With r2SCAN+rVV10, we obtain for the sodium actinium bromide Na5AcBr8 in I-4, tetragonal an energy of formation of -1.92 eV per atom. With r²SCAN, we obtain for ordered In0.4Ga0.4Al0.2 in P4/mbm, tetragonal an energy of formation of 0.13 eV per atom. Calculations on the cesium thallium indium iodide Cs2TlInI4 in P2/m, monoclinic with r2SCAN+rVV10 yield an energy of formation of -1.15 eV per atom. With r²SCAN, we obtain for Li2CaCdCl6 in R3 an energy of formation of -2.04 eV per atom. Calculations on Y(CN2)F in Cmcm with r²SCAN yield an energy of formation of -1.86 eV per atom. With r²SCAN, we obtain for the scandium nickel phosphide Sc2Ni8P in Amm2, orthorhombic an energy of formation of -0.47 eV per atom. Calculations on SrBiO3 in C2/c with r²SCAN yield an energy of formation of -1.98 eV per atom. Calculations on TlRbGeSeS2 in C2/m, monoclinic with r2SCAN+rVV10 yield an energy of formation of -0.80 eV per atom. With r2SCAN+rVV10, we obtain for the terbium cobalt iodide Tb7CoI12 in R-3, rhombohedral an energy of formation of -1.42 eV per atom. Calculations on Ba3Sr2Pd3 in Cm with r²SCAN yield an energy of formation of -0.41 eV per atom. With r²SCAN, we obtain for Ta3V8Pt in R3m an energy of formation of -0.18 eV per atom. Calculations on the Nb-Zn-Al compound Nb2Zn3Al in R-3m, rhombohedral with r²SCAN yield an energy of formation of -0.32 eV per atom. Calculations on the rubidium yttrium platinum oxide Rb3Y3PtO8 in R-3m, rhombohedral with r²SCAN yield an energy of formation of -2.50 eV per atom. With r²SCAN, we obtain for Ag4TeSe2 in P1 an energy of formation of -0.08 eV per atom. Calculations on Cs2RbPuF6 in Fm-3m with r2SCAN+U yield an energy of formation of -3.41 eV per atom. Calculations on CuVO3 in Cm with r²SCAN yield an energy of formation of -1.87 eV per atom. Calculations on the Au-Zn-In compound Au8Zn3In2 in Cmmm, orthorhombic with r²SCAN yield an energy of formation of -0.15 eV per atom. With r2SCAN+U, we obtain for the thallium bismuth manganese oxide TlBiMn2O6 in R3, rhombohedral an energy of formation of -1.53 eV per atom. Calculations on the silver palladium platinum sulfide Ag2PdPt3S8 in P2/m, monoclinic with r²SCAN yield an energy of formation of -0.36 eV per atom. Calculations on the cesium beryllium bromide CsBeBr3 in C2/m, monoclinic with r2SCAN+rVV10 yield an energy of formation of -1.58 eV per atom. With r²SCAN, we obtain for the Lu-Pt compound Lu3Pt in Pnma, orthorhombic an energy of formation of -0.77 eV per atom. With r2SCAN+U, we obtain for Sr2Mn2O5 in Cmmm an energy of formation of -2.54 eV per atom. Calculations on the La-Rh-Sn compound La3Rh4Sn4 in Immm, orthorhombic with r²SCAN yield an energy of formation of -0.84 eV per atom. Calculations on the zirconium bismuth antimonide Zr4BiSb in I4mm, tetragonal with r²SCAN yield an energy of formation of -0.58 eV per atom.